Relaxed structures from a DFT study of Fe on B's site in BAs (F-43m)

They can include metastable forms and reference structures, such as a clean host or a free molecule. Learned potentials proposed many of the starting structures, and made any amorphous part.

A periodic cell (As128B127Fe, charge -1, net moment 4 μB), relaxed in HSE06:
256
Lattice="-9.5425 9.5425 9.5425 9.5425 -9.5425 9.5425 9.5425 9.5425 -9.5425" pbc="T T T"
B 9.528 7.118 -7.118
As 8.35 10.73 -5.969
As 8.35 5.935 -5.935
B 4.767 4.767 -4.767
B 9.538 4.751 -4.752
B 7.15 7.152 -4.764
B 4.746 9.538 -4.748
As 3.575 3.574 -3.574
As 8.35 3.567 -3.567
As 13.113 3.583 -3.583
As 5.96 5.961 -3.573
As 10.732 5.964 -3.579
As 3.564 8.349 -3.564
As 8.348 8.349 -3.58
As 5.962 10.732 -3.578
As 3.582 13.115 -3.582
B 4.773 2.382 -2.383
B 9.541 2.379 -2.379
B 14.303 2.392 -2.392
B 2.382 4.769 -2.381
B 7.157 4.769 -2.382
B 11.923 4.776 -2.386
B 4.768 7.157 -2.382
B 9.541 7.158 -2.386
B 2.377 9.542 -2.377
B 7.157 9.541 -2.386
B 4.774 11.924 -2.386
B 2.392 14.307 -2.39
As 17.761 1.315 -1.315
As 3.58 1.191 -1.191
As 8.35 1.19 -1.19
As 13.119 1.194 -1.194
As 1.192 3.573 -1.188
As 5.966 3.58 -1.191
As 10.734 3.579 -1.193
As 15.469 3.613 -1.193
As 3.58 5.964 -1.19
As 8.35 5.966 -1.193
As 1.189 8.349 -1.189
As 5.965 8.35 -1.193
As 3.577 10.735 -1.192
As 1.194 13.122 -1.194
Fe 0 0 0
B 4.775 0 0
B 9.542 0 0
B 14.309 0 0
B 2.436 2.431 0.018
B 7.158 2.386 0.001
B 11.926 2.386 -0.001
B 16.648 2.431 -0.018
B 0 4.771 0
B 4.796 4.795 0.004
B 9.542 4.772 0
B 2.385 7.156 0.001
B 7.165 7.165 0.001
B 0 9.542 0
B 4.771 9.542 0
B 2.385 11.928 -0.001
B 0 14.314 0
As 3.58 -1.191 1.191
As 8.35 -1.19 1.19
As 13.119 -1.194 1.194
As 5.966 1.194 1.194
As 10.735 1.19 1.19
As 15.505 1.191 1.191
As 3.615 3.613 1.193
As 8.351 3.579 1.192
As 13.118 3.58 1.19
As 1.194 5.963 1.193
As 5.978 5.978 1.193
As 10.734 5.966 1.192
As -1.19 8.349 1.189
As 3.577 8.35 1.192
As 8.353 8.353 1.193
As 1.189 10.736 1.189
As 5.965 10.734 1.192
As -1.194 13.122 1.193
As 3.58 13.12 1.19
As 1.192 15.511 1.188
As 17.761 -1.315 1.315
As 1.324 1.315 1.315
B 4.773 -2.383 2.382
B 9.541 -2.379 2.379
B 14.303 -2.392 2.392
B 2.436 0.018 2.431
B 7.158 0.001 2.386
B 11.926 -0.001 2.386
B 16.648 -0.018 2.431
B 0.014 2.424 2.424
B 4.782 2.392 2.392
B 9.543 2.379 2.379
B 14.312 2.382 2.382
B -2.382 4.769 2.381
B 2.392 4.778 2.39
B 7.162 4.776 2.386
B 11.927 4.769 2.382
B 0.001 7.156 2.384
B 4.774 7.161 2.385
B 9.543 7.158 2.386
B -2.378 9.542 2.377
B 2.377 9.543 2.377
B 7.157 9.544 2.386
B -0.001 11.929 2.384
B 4.768 11.928 2.382
B 2.382 14.316 2.381
As 3.575 -3.574 3.574
As 8.35 -3.567 3.567
As 13.113 -3.583 3.583
As 1.192 -1.188 3.573
As 5.966 -1.191 3.58
As 10.734 -1.193 3.578
As 15.469 -1.193 3.613
As 3.615 1.193 3.613
As 8.351 1.193 3.578
As 13.118 1.19 3.58
As -3.575 3.574 3.574
As 1.192 3.608 3.608
As 5.971 3.583 3.583
As 10.735 3.567 3.567
As -1.19 5.964 3.578
As 3.582 5.97 3.582
As 8.352 5.964 3.579
As -3.564 8.349 3.564
As 1.192 8.35 3.577
As 5.962 8.353 3.578
As -1.192 10.735 3.577
As 3.564 10.736 3.564
As -3.582 13.115 3.582
As 1.19 13.121 3.578
B -4.747 9.538 4.748
B 4.746 9.546 4.748
B 4.767 -4.767 4.767
B 9.538 -4.752 4.751
B 2.382 -2.381 4.769
B 7.157 -2.382 4.769
B 11.923 -2.386 4.776
B 0 0 4.771
B 4.796 0.004 4.795
B 9.542 0 4.772
B -2.382 2.381 4.769
B 2.392 2.39 4.778
B 7.162 2.386 4.776
B 11.927 2.382 4.769
B -4.767 4.767 4.767
B 0.004 4.791 4.791
B 4.775 4.775 4.775
B 9.546 4.751 4.751
B -2.381 7.156 4.767
B 2.385 7.16 4.774
B 7.16 7.162 4.773
B 0 9.542 4.77
B -2.385 11.925 4.774
B 2.38 11.929 4.767
B 7.15 11.933 4.764
As 8.35 -5.935 5.935
As 10.735 5.935 5.935
As -5.927 8.35 5.93
As 5.927 10.735 5.93
As 5.96 -3.573 5.96
As 10.732 -3.579 5.964
As 3.58 -1.19 5.964
As 8.35 -1.193 5.966
As 1.194 1.194 5.963
As 5.978 1.193 5.978
As 10.734 1.192 5.966
As -1.19 3.578 5.964
As 3.582 3.582 5.97
As 8.352 3.579 5.964
As -3.571 5.96 5.959
As 1.192 5.975 5.975
As 5.967 5.968 5.968
As -1.192 8.35 5.964
As 3.576 8.352 5.962
As 8.35 8.355 5.969
As -3.576 10.733 5.962
As 1.191 10.735 5.964
B 9.528 -7.118 7.118
B 9.556 7.118 7.118
B -7.106 9.525 7.111
B 7.106 9.56 7.111
B 7.15 -4.764 7.152
B 4.768 -2.382 7.157
B 9.541 -2.386 7.158
B 2.385 0.001 7.156
B 7.165 0.001 7.165
B 0.001 2.384 7.156
B 4.774 2.386 7.161
B 9.543 2.386 7.158
B -2.381 4.767 7.156
B 2.385 4.774 7.16
B 7.16 4.773 7.161
B -4.761 7.15 7.15
B 0.001 7.163 7.163
B 4.769 7.16 7.16
B -2.384 9.541 7.156
B 2.384 9.544 7.156
As -8.219 8.228 8.228
As 3.564 -3.564 8.349
As 8.348 -3.58 8.349
As 1.189 -1.189 8.349
As -1.19 1.189 8.349
As -3.564 3.564 8.349
As 1.192 3.577 8.35
As -5.927 5.93 8.349
As -1.192 5.964 8.35
As -3.577 8.348 8.348
As 5.965 -1.192 8.35
As 3.577 1.192 8.35
As 8.353 1.193 8.353
As 5.962 3.578 8.352
As 3.576 5.962 8.352
As 8.35 5.969 8.355
As 1.192 8.352 8.352
As 5.962 8.352 8.352
B 4.746 -4.748 9.538
B 2.377 -2.377 9.542
B 7.157 -2.386 9.541
B 0 0 9.542
B 4.771 0 9.542
B -2.378 2.377 9.542
B 2.377 2.377 9.543
B 7.157 2.386 9.543
B -4.747 4.748 9.538
B 4.746 4.748 9.546
B 0 4.77 9.542
B -7.106 7.111 9.525
B -2.384 7.156 9.541
B 2.384 7.157 9.544
B 7.106 7.111 9.56
As 8.35 -5.969 10.73
As 5.962 -3.578 10.732
As 3.577 -1.192 10.735
As 1.189 1.189 10.736
As 5.965 1.192 10.734
As -1.192 3.577 10.735
As 3.564 3.564 10.736
As 5.927 5.93 10.735
As -3.576 5.962 10.733
As 1.191 5.964 10.735
B 4.774 -2.386 11.924
B 2.385 -0.001 11.928
B -0.001 2.384 11.929
B 4.768 2.382 11.928
B -2.385 4.774 11.925
B 2.38 4.767 11.929
B 7.15 4.764 11.933
As 3.582 -3.582 13.115
As 1.194 -1.194 13.122
As -1.194 1.194 13.122
As 3.58 1.19 13.12
As -3.582 3.582 13.115
As 1.19 3.578 13.121
B 2.392 -2.39 14.307
B 0 0 14.314
B 2.382 2.381 14.316
As 1.192 1.188 15.511

A periodic cell (As128B127Fe, net moment 5 μB), relaxed in DD-r2SCAN (10.7% exact exchange):
256
Lattice="-9.5466 9.5466 9.5466 9.5466 -9.5466 9.5466 9.5466 9.5466 -9.5466" pbc="T T T"
As 8.222 8.223 -8.223
B 9.542 7.116 -7.116
B 7.116 9.542 -7.116
As 8.35 5.935 -5.934
As 5.934 8.351 -5.934
B 4.771 4.771 -4.771
B 9.546 4.753 -4.753
B 7.155 7.156 -4.764
B 4.753 9.546 -4.753
As 3.577 3.578 -3.578
As 8.353 3.569 -3.569
As 13.12 3.583 -3.583
As 5.963 5.963 -3.574
As 10.738 5.965 -3.577
As 3.568 8.353 -3.569
As 8.351 8.352 -3.577
As 5.964 10.738 -3.577
As 3.583 13.12 -3.583
B 4.775 2.386 -2.386
B 9.546 2.381 -2.38
B 14.311 2.391 -2.391
B 2.386 4.776 -2.386
B 7.161 4.771 -2.383
B 11.93 4.775 -2.385
B 4.771 7.161 -2.383
B 9.546 7.16 -2.385
B 2.38 9.547 -2.38
B 7.159 9.546 -2.385
B 4.775 11.93 -2.385
B 2.39 14.311 -2.391
As 3.585 1.193 -1.192
As 8.353 1.191 -1.191
As 13.123 1.195 -1.194
As 1.192 3.586 -1.192
As 5.969 3.582 -1.191
As 10.738 3.579 -1.192
As 3.581 5.969 -1.191
As 8.354 5.967 -1.192
As 1.19 8.354 -1.19
As 5.967 8.354 -1.192
As 3.579 10.739 -1.192
As 1.194 13.124 -1.194
Fe -0.001 0 0
B 4.777 0 0
B 9.546 0 0
B 14.315 0 0
B 2.43 2.431 0.005
B 7.161 2.387 0.001
B 11.931 2.387 0
B -0.001 4.778 0
B 4.793 4.793 0.001
B 9.546 4.773 0
B 2.386 7.161 0.001
B 7.166 7.166 0
B -0.001 9.547 0
B 4.773 9.547 0
B 2.386 11.932 0
B -0.001 14.315 0
As 3.585 -1.193 1.193
As 8.353 -1.191 1.191
As 13.123 -1.195 1.195
As 5.969 1.195 1.195
As 10.739 1.191 1.191
As 15.507 1.193 1.193
As -1.193 3.586 1.193
As 3.611 3.612 1.196
As 8.354 3.579 1.193
As 13.123 3.582 1.192
As 1.194 5.969 1.195
As 5.977 5.978 1.194
As 10.739 5.967 1.193
As -1.191 8.354 1.191
As 3.579 8.354 1.193
As 8.355 8.356 1.193
As 1.19 10.74 1.191
As 5.967 10.739 1.193
As -1.195 13.124 1.195
As 3.581 13.124 1.192
As 1.192 15.508 1.193
As 1.323 1.324 1.324
B 4.775 -2.386 2.387
B 9.546 -2.381 2.381
B 14.311 -2.391 2.391
B 2.43 0.005 2.431
B 7.161 0 2.387
B 11.931 0 2.387
B 0.004 2.431 2.431
B 4.781 2.391 2.391
B 9.546 2.38 2.381
B 14.317 2.386 2.387
B -2.387 4.776 2.387
B 2.39 4.782 2.391
B 7.162 4.775 2.386
B 11.931 4.771 2.384
B 0 7.161 2.387
B 4.775 7.163 2.386
B 9.546 7.16 2.386
B -2.381 9.547 2.381
B 2.38 9.547 2.381
B 7.159 9.547 2.386
B -0.001 11.932 2.387
B 4.771 11.932 2.384
B -2.392 14.311 2.391
B 2.386 14.317 2.387
As 3.577 -3.578 3.578
As 8.353 -3.569 3.569
As 13.12 -3.583 3.584
As 1.192 -1.193 3.586
As 5.969 -1.192 3.582
As 10.738 -1.193 3.58
As -1.193 1.193 3.586
As 3.611 1.196 3.612
As 8.354 1.193 3.58
As 13.123 1.192 3.582
As -3.579 3.578 3.578
As 1.195 3.612 3.612
As 5.972 3.583 3.584
As 10.739 3.569 3.569
As -1.192 5.969 3.582
As 3.583 5.973 3.584
As 8.354 5.965 3.577
As -3.57 8.353 3.569
As 1.192 8.354 3.58
As 5.964 8.355 3.577
As -1.193 10.739 3.58
As 3.568 10.74 3.569
As -3.584 13.121 3.584
As 1.191 13.124 3.582
B 4.771 -4.771 4.771
B 9.546 -4.753 4.754
B 2.386 -2.386 4.776
B 7.161 -2.384 4.771
B 11.93 -2.385 4.776
B -0.001 0 4.778
B 4.793 0.001 4.793
B 9.546 0 4.774
B -2.387 2.386 4.776
B 2.39 2.391 4.782
B 7.162 2.385 4.776
B 11.931 2.384 4.772
B -4.772 4.771 4.771
B 0 4.793 4.794
B 4.775 4.775 4.776
B 9.547 4.753 4.754
B -2.384 7.161 4.772
B 2.385 7.163 4.776
B 7.16 7.16 4.771
B -4.754 9.546 4.754
B -0.001 9.547 4.774
B 4.753 9.547 4.754
B -2.386 11.93 4.776
B 2.383 11.932 4.772
As 8.35 -5.935 5.935
As 10.742 5.935 5.935
As -5.935 8.351 5.935
As 5.934 10.742 5.935
As 5.963 -3.574 5.964
As 10.738 -3.577 5.965
As 3.581 -1.192 5.97
As 8.354 -1.192 5.967
As 1.194 1.195 5.97
As 5.977 1.193 5.978
As 10.739 1.192 5.968
As -1.192 3.582 5.97
As 3.583 3.583 5.973
As 8.354 3.577 5.965
As -3.575 5.963 5.964
As 1.193 5.978 5.978
As 5.968 5.969 5.969
As -1.193 8.354 5.968
As 3.577 8.355 5.965
As 8.353 8.354 5.961
As -3.578 10.738 5.965
As 1.192 10.739 5.968
B 9.542 -7.116 7.116
B 9.551 7.116 7.116
B -7.117 9.542 7.116
B 7.116 9.551 7.116
B 7.155 -4.765 7.156
B 4.771 -2.384 7.162
B 9.546 -2.385 7.16
B 2.386 0 7.161
B 7.166 0 7.166
B 0 2.387 7.162
B 4.775 2.385 7.163
B 9.546 2.385 7.16
B -2.384 4.771 7.162
B 2.385 4.775 7.163
B 7.16 4.771 7.161
B -4.765 7.156 7.156
B -0.001 7.166 7.166
B 4.77 7.16 7.161
B -2.386 9.546 7.16
B 2.385 9.547 7.16
As 8.222 -8.223 8.223
As -8.224 8.223 8.223
As 5.934 -5.935 8.351
As 3.568 -3.569 8.354
As 8.351 -3.577 8.352
As 1.19 -1.191 8.354
As 5.967 -1.192 8.354
As -1.191 1.191 8.354
As 3.579 1.193 8.354
As 8.355 1.193 8.356
As -3.57 3.569 8.354
As 1.192 3.579 8.354
As 5.964 3.577 8.355
As -5.935 5.935 8.351
As -1.193 5.967 8.354
As 3.577 5.965 8.355
As 8.353 5.961 8.354
As -3.578 8.352 8.352
As 1.192 8.356 8.356
As 5.96 8.354 8.354
B 7.116 -7.116 9.542
B 4.753 -4.753 9.546
B 2.38 -2.381 9.547
B 7.159 -2.385 9.546
B -0.001 0 9.547
B 4.773 0 9.547
B -2.381 2.38 9.547
B 2.38 2.38 9.547
B 7.159 2.385 9.547
B -4.754 4.753 9.546
B -0.001 4.773 9.547
B 4.753 4.753 9.547
B -7.117 7.116 9.542
B -2.386 7.16 9.546
B 2.385 7.16 9.547
B 7.116 7.116 9.551
As 5.964 -3.577 10.738
As 3.579 -1.193 10.739
As 1.19 1.191 10.74
As 5.967 1.192 10.739
As -1.193 3.579 10.739
As 3.568 3.569 10.74
As 5.934 5.935 10.742
As -3.578 5.965 10.738
As 1.192 5.967 10.739
B 4.775 -2.385 11.931
B 2.386 0 11.932
B -0.001 2.387 11.932
B 4.771 2.384 11.932
B -2.386 4.775 11.931
B 2.383 4.771 11.932
As 3.583 -3.583 13.121
As 1.194 -1.195 13.124
As -1.195 1.195 13.124
As 3.581 1.192 13.124
As -3.584 3.583 13.121
As 1.191 3.582 13.124
B 2.39 -2.391 14.312
B -0.001 0 14.315
B -2.392 2.391 14.312
B 2.386 2.386 14.318
As 1.192 1.193 15.508

A periodic cell (As128B127Fe, charge -1, net moment 4 μB), relaxed in DD-r2SCAN (10.7% exact exchange):
256
Lattice="-9.5466 9.5466 9.5466 9.5466 -9.5466 9.5466 9.5466 9.5466 -9.5466" pbc="T T T"
B 9.531 7.125 -7.125
As 8.353 10.734 -5.972
As 8.353 5.94 -5.939
B 4.769 4.769 -4.769
B 9.542 4.755 -4.755
B 7.153 7.155 -4.766
B 4.749 9.542 -4.75
B 7.163 11.928 -4.776
As 3.576 3.576 -3.575
As 8.353 3.569 -3.569
As 13.118 3.585 -3.584
As 5.963 5.963 -3.574
As 10.736 5.967 -3.58
As 3.565 8.353 -3.566
As 8.351 8.353 -3.581
As 5.964 10.737 -3.579
As 3.583 13.121 -3.583
B 4.775 2.383 -2.383
B 9.545 2.381 -2.38
B 14.308 2.393 -2.393
B 2.382 4.771 -2.381
B 7.16 4.771 -2.383
B 11.928 4.778 -2.387
B 4.769 7.16 -2.382
B 9.545 7.161 -2.387
B 2.378 9.546 -2.378
B 7.16 9.545 -2.387
B 4.776 11.929 -2.387
B 2.393 14.313 -2.391
As 17.773 1.307 -1.307
As 3.582 1.191 -1.191
As 8.353 1.191 -1.191
As 13.124 1.195 -1.195
As 1.192 3.575 -1.188
As 5.969 3.582 -1.191
As 10.738 3.58 -1.193
As 15.476 3.613 -1.193
As 3.581 5.967 -1.19
As 8.354 5.968 -1.193
As 1.189 8.353 -1.189
As 5.967 8.354 -1.193
As 3.579 10.739 -1.192
As 1.194 13.128 -1.194
Fe -0.001 0 0
B 4.778 0 0
B 9.546 0 0
B 14.315 0 0
B 2.436 2.43 0.019
B 7.161 2.387 0.001
B 11.931 2.387 -0.001
B 16.656 2.43 -0.018
B -0.001 4.772 0
B 4.797 4.796 0.005
B 9.546 4.774 0
B 14.295 4.796 -0.004
B 2.386 7.159 0.001
B 7.167 7.168 0.001
B -0.001 9.547 0
B 4.773 9.547 0
B 2.386 11.934 -0.001
B -0.001 14.321 0
As 3.582 -1.191 1.192
As 8.353 -1.191 1.191
As 13.124 -1.195 1.195
As 5.968 1.195 1.195
As 10.739 1.191 1.191
As 15.51 1.191 1.192
As 3.616 3.613 1.194
As 8.354 3.58 1.193
As 13.123 3.582 1.191
As 1.194 5.965 1.194
As 5.98 5.98 1.194
As 10.738 5.968 1.193
As -1.191 8.353 1.19
As 3.579 8.354 1.193
As 8.356 8.357 1.194
As 1.189 10.741 1.19
As 5.967 10.739 1.193
As -1.195 13.128 1.194
As 3.581 13.126 1.191
As 1.192 15.519 1.188
As 17.773 -1.307 1.308
As 1.319 1.307 1.308
B 4.775 -2.383 2.384
B 9.545 -2.381 2.381
B 14.308 -2.393 2.393
B 2.436 0.018 2.43
B 7.161 0.001 2.387
B 11.931 -0.001 2.387
B 16.656 -0.018 2.43
B 0.014 2.422 2.422
B 4.784 2.393 2.393
B 9.547 2.381 2.381
B 14.317 2.383 2.384
B -2.384 4.771 2.382
B 2.393 4.78 2.391
B 7.165 4.778 2.388
B 11.932 4.771 2.384
B 0.001 7.159 2.386
B 4.776 7.164 2.387
B 9.547 7.161 2.388
B -2.379 9.546 2.379
B 2.378 9.548 2.379
B 7.16 9.548 2.387
B -0.002 11.934 2.386
B 4.769 11.933 2.383
B 2.382 14.322 2.382
As 3.576 -3.576 3.576
As 8.353 -3.57 3.57
As 13.118 -3.585 3.585
As 1.192 -1.188 3.575
As 5.969 -1.191 3.582
As 10.738 -1.193 3.581
As 15.476 -1.194 3.613
As 3.616 1.194 3.613
As 8.354 1.193 3.581
As 13.123 1.191 3.582
As -3.577 3.576 3.576
As 1.193 3.607 3.607
As 5.974 3.585 3.585
As 10.739 3.569 3.57
As -1.191 5.966 3.58
As 3.583 5.972 3.584
As 8.356 5.967 3.581
As -3.567 8.353 3.567
As 1.192 8.353 3.579
As 5.964 8.356 3.58
As -1.193 10.74 3.578
As 3.565 10.74 3.567
As -3.584 13.121 3.584
As 1.19 13.127 3.58
B 4.769 -4.769 4.77
B 9.542 -4.755 4.755
B 2.382 -2.382 4.771
B 7.16 -2.383 4.771
B 11.928 -2.388 4.778
B -0.001 0 4.773
B 4.797 0.004 4.796
B 9.546 0 4.775
B 2.393 2.391 4.78
B 7.165 2.388 4.778
B 11.932 2.383 4.771
B -4.77 4.769 4.77
B 0.004 4.792 4.792
B 4.777 4.777 4.778
B 9.55 4.755 4.755
B -2.382 7.159 4.769
B 2.385 7.163 4.776
B 7.163 7.165 4.776
B -4.75 9.542 4.751
B -0.001 9.547 4.773
B 4.749 9.551 4.751
B -2.386 11.93 4.776
B 2.381 11.934 4.769
B 7.153 11.938 4.767
As 8.353 -5.94 5.94
As 10.739 5.94 5.94
As -5.931 8.353 5.934
As 5.93 10.74 5.934
As 5.963 -3.575 5.963
As 10.737 -3.581 5.967
As 3.581 -1.19 5.967
As 8.354 -1.193 5.969
As 1.194 1.194 5.966
As 5.98 1.194 5.981
As 10.738 1.193 5.969
As -1.191 3.579 5.966
As 3.583 3.583 5.972
As 8.356 3.581 5.967
As -3.573 5.962 5.962
As 1.192 5.977 5.977
As 5.969 5.971 5.971
As -1.193 8.353 5.967
As 3.577 8.356 5.965
As 8.353 8.359 5.972
As -3.578 10.738 5.965
As 1.192 10.74 5.967
B 9.531 -7.125 7.125
B 9.561 7.125 7.125
B -7.111 9.528 7.117
B 7.11 9.565 7.117
B 7.153 -4.767 7.156
B 4.769 -2.383 7.16
B 9.545 -2.387 7.161
B 2.386 0.001 7.16
B 7.167 0.001 7.168
B 0.001 2.385 7.16
B 4.776 2.387 7.164
B 9.547 2.387 7.161
B -2.382 4.769 7.159
B 2.385 4.776 7.163
B 7.163 4.776 7.165
B -4.763 7.153 7.154
B 0 7.166 7.166
B 4.771 7.163 7.163
B -2.386 9.545 7.16
B 2.384 9.548 7.16
As -8.228 8.239 8.24
As 3.565 -3.566 8.353
As 8.351 -3.581 8.353
As 1.189 -1.19 8.353
As 5.967 -1.193 8.354
As -1.191 1.19 8.353
As 3.579 1.193 8.354
As 8.356 1.194 8.357
As -3.567 3.566 8.353
As 1.192 3.578 8.354
As 5.964 3.58 8.356
As -5.931 5.934 8.353
As -1.193 5.966 8.354
As 3.577 5.965 8.356
As 8.353 5.972 8.359
As -3.578 8.352 8.352
As 1.192 8.356 8.356
As 5.963 8.355 8.355
B 2.378 -2.379 9.546
B 7.159 -2.387 9.546
B -0.001 0 9.547
B 4.773 0 9.547
B -2.379 2.378 9.546
B 2.378 2.378 9.548
B 7.16 2.387 9.548
B -4.75 4.751 9.543
B -0.001 4.772 9.547
B -7.111 7.117 9.528
B -2.386 7.16 9.546
B 2.384 7.16 9.548
B 4.749 4.751 9.551
B 7.11 7.117 9.565
As 8.353 -5.972 10.735
As 5.964 -3.58 10.737
As 3.579 -1.193 10.74
As 1.189 1.19 10.741
As 5.967 1.193 10.739
As -1.193 3.578 10.74
As 3.565 3.566 10.741
As 5.93 5.934 10.74
As -3.578 5.965 10.738
As 1.192 5.966 10.74
B 4.776 -2.387 11.93
B 2.386 -0.001 11.934
B -0.002 2.385 11.934
B 4.769 2.383 11.934
B -2.386 4.776 11.93
B 2.381 4.769 11.934
B 7.153 4.767 11.938
As 3.583 -3.583 13.121
As 1.194 -1.194 13.128
As -1.195 1.194 13.128
As 3.581 1.19 13.127
As -3.584 3.583 13.121
As 1.19 3.579 13.127
B 2.393 -2.391 14.314
B -0.001 0 14.321
B 2.382 2.382 14.323
As 1.192 1.188 15.519
